Task: estimate the r2SCAN+D3(BJ) result for C6H6N4O2 (P-1, #2) ((100) plane strained biaxially by -2%) (remark: doubtful).
Answer: mean electron mass 3.26 electron masses

Task: estimate the SCAN result for the V-Pt compound VPt3 (Pmmn, #59).
Answer: calculated band gap 0.00 eV

Task: estimate the r2SCAN meta-GGA result for LuTiTaO6 (P-31c).
Answer: volume 12.1 Å³ per atom

Task: estimate the WC result for TiFe4In (F-43m) (+2.4% biaxial strain in the (111) plane) (remark: doubtful).
Answer: net moment 1.01 μB per atom

Task: estimate the HSE06+D3 result for Zr2TiS4Se2 (P3m1, #156) (+1% uniaxial strain parallel to [11-20]).
Answer: mean transverse strain -0.127 %

Task: estimate the HSE12 result for the Mg-Ti-Au compound MgTiAu4 (Cmmm, #65).
Answer: volume 16.9 Å³ per atom

Q: What does r2SCAN meta-GGA give for the Ta-Nb compound Ta2Nb7 (C2/m, #12) (pressure: 4 GPa)?
A: The density of states within about 0.2 eV of the Fermi level is 1.345 states/eV per atom.

Q: What does GAM give for the nickel cobalt germanide NiCo2Ge2 (P4/mbm, #127) (with the lattice vectors of PdCo2Ge2)?
A: The density of states within about 0.2 eV of the Fermi level is 0.829 states/eV per atom.

Q: What does DFT-LDA give for ordered In0.75Ga0.25Sb (R-3m, #166)?
A: The calculated band gap is 0.00 eV.

Task: estimate the r2SCAN meta-GGA result for Sc2S2Te (Immm).
Answer: volume 25.2 Å³ per atom

Q: What does r2SCAN+D3(BJ) give for HfZr2NbTe8 (P2/m)?
A: The density is 6.896 g/cm³, the mean distance to the nearest neighbour is 2.862 Å, the lattice constant a is 6.748 Å, the lattice constant b is 3.894 Å, the lattice constant c is 13.51 Å and the β of the conventional cell is 90.01 °.

Task: estimate the r2SCAN meta-GGA result for Ta4AlW5 (P4/mmm) (-1.2% biaxial strain in the (100) plane).
Answer: density of states within about 0.2 eV of the Fermi level 0.662 states/eV per atom, energy relative to the unstrained cell 5.585 meV/atom and mean in-plane stress, positive in tension -4.724 GPa

Q: What does HSE06 hybrid DFT give for the cesium barium cadmium arsenide Cs2BaCdAs2 (C2, #5)?
A: The energy of formation is -0.66 eV per atom.

Q: What does r2SCAN meta-GGA give for the In-Co-Ni-Sn compound In2CoNiSn2 (R3m, #160) (+1.6% (11-20) biaxial strain, out-of-plane dimension fixed)?
A: The density of states within about 0.2 eV of the Fermi level is 0.572 states/eV per atom, the energy relative to the unstrained cell is 6.650 meV/atom and the mean in-plane stress, positive in tension is 3.380 GPa.

Q: What does RPA@r2SCAN give for the Rh-Ga compound RhGa2 (Fm-3m, #225)?
A: The energy of formation is -0.44 eV per atom.

Q: What does DFT-LDA give for the Fe-Ga-Tl compound Fe6GaTl (P4/mmm, #123) (+1.5% (001) biaxial strain, out-of-plane dimension fixed)?
A: The net moment is 1.72 μB per atom.